formula	case	method	remark	result
one Cd atom on suspended single-layer 1H-MoSe$_{2}$ containing one Mo vacancy	at its adsorption site	r2SCAN+rVV10	-	Q$_{B}$(Cd) 0.79 e; Hirshfeld atomic spin moment, Cd 0.05 μ_B; total magnetisation 2 μ_B; minimum Cd–Se distance 2.73 Å
electron-impact cracking of PCl$_{3}$ gas to PCl$_{2}$⁺ + Cl + 2e⁻	-	PBE0-D3(BJ)//ωB97X-D3(BJ)	not checked against measurements	thermodynamic threshold (T = 0 K) 11.94 eV